Computed values

Compound & Symmetry & experiment & Theory & Calculated band gap [eV] \\
\hline
wurtzite AlAs & P6$_{3}$mc, hexagonal & AlAs (F-43m): band gap = 2.2 eV (298 K) & r2SCAN meta-GGA & 2.1 \\